DFT results

ScGa2Y3N6 (Cm, No. 8), keeping the ScGa2In3N6 lattice by DFT (PBEsol) -> static dielectric constant κ 13